First-principles data

We ran r2SCAN on Mo$_5$Si$_2$ (C2, monoclinic) and found that its magnetic moment is 0.0 μB/atom.

When Fe$_2$BaS$_4$ (I422, tetragonal) is calculated with r2SCAN, the volume is 25 Å³/atom.

When SnBiF$_5$ (P2$_1$/c, monoclinic) is calculated with r2SCAN+rVV10, the formation energy is -2.5 eV/atom.

When Sn$_2$WV (Pmma, orthorhombic) is calculated with r2SCAN, the density is 8.51 g/cm³, the energy above competing phases is 74 meV/atom, the cohesive energy is 4.79 eV/atom and the states at Fermi level is 0.37 per eV per atom.

We ran r2SCAN+rVV10 on the (110) surface of lithium tetrabromogallate (LiGaBr$_4$) (P2$_1$/c, monoclinic) and found that its surface energy is 0.1 J/m2.

We ran r2SCAN on FeAcGe$_2$ (Cmcm, orthorhombic) and found that its magnetic moment is 0.0 μB/atom.

When SnMgO (Pmmm, orthorhombic) is calculated with r2SCAN+rVV10, the density is 5.82 g/cm³, the energy above competing phases is 57 meV/atom, the cohesive energy is 4.67 eV/atom and the states at Fermi level is 0.15 per eV per atom.

We ran r2SCAN on OsTcSb$_4$ (P2/m, monoclinic) and found that its calculated band gap is 0.0 eV.

We ran r2SCAN+rVV10 on ScLaSr$_3$N$_4$ (P2$_1$/c, monoclinic) and found that its volume is 19 Å³/atom.

Experiment gives MnO (rocksalt (B1), Fm-3m) a bulk modulus of 144 GPa (Murnaghan fit, K' = 3.3, static compression). When MnO (P63/mmc) is calculated with r2SCAN+U, the bulk modulus is 159 GPa.

We ran r2SCAN+U on Mn$_3$SrO$_4$ (Pmmm, orthorhombic) and found that its largest atomic moment is 4.20 μB, its magnetisation is 0.00 T and its lead of parallel spins over the best other order is -95 meV per magnetic atom.

We ran HSE06 on OsScO$_4$ (P2$_1$2$_1$2, orthorhombic) and found that its calculated band gap is 1.8 eV.

We ran r2SCAN+rVV10 on arsenic monofluoride (AsF) (P$\bar{1}$, triclinic) and found that its magnetic moment is 0.0 μB/atom.

When Zn$_3$V$_3$C (Fd$\bar{3}$m, cubic) is calculated with PBEsol, the density is 7.15 g/cm³, the energy above competing phases is -12 meV/atom and the states at Fermi level is 0.39 per eV per atom.

We ran r2SCAN on TaMoCo4ZnGa (P4/mmm) and found that its magnetic moment is 0.5 μB/atom.

We ran PBEsol on AlFe$_2$Mn$_2$B$_4$ (Immm, orthorhombic) and found that its density is 6.33 g/cm³, its energy above competing phases is 8 meV/atom and its states at Fermi level is 0.48 per eV per atom.